Computed values

Q: What does RPA@r²SCAN give for cubic PbIrNb (F4̄3m)?
A: The E_form is -0.23 eV per atom.

Task: estimate the r²SCAN+rVV10 result for triclinic RuW₃S₄ (P1̄) (remark: doubtful: it includes the strain energy of another functional's geometry).
Answer: E_form -0.44 eV per atom

Q: What does SCAN give for monoclinic Cr₂V (P2₁/m) (remark: doubtful: it includes the strain energy of another functional's geometry)?
A: The E_form is 0.12 eV per atom.

Q: What does N12 give for monoclinic ordered Sn₀.₂₅Si₀.₇₅O₂ (C2)?
A: The E_form is -2.54 eV per atom.

Q: What does optPBE-vdW give for rhombohedral AuCu₂Fe (R3̄m)?
A: The E_form is 0.16 eV per atom.

Task: estimate the DFT-r2SCAN result for orthorhombic Cd₃PbSeTe₃ (Pmm2).
Answer: E_form -0.51 eV per atom

Q: What does DFT-r2SCAN give for orthorhombic ordered Zn₀.₅Cd₀.₅S₀.₅Se₀.₂₅Te₀.₂₅ (Aem2)?
A: The E_form is -0.74 eV per atom.

Task: estimate the DFT-HSE06 result for cubic BaNaP (F4̄3m).
Answer: E_form -0.86 eV per atom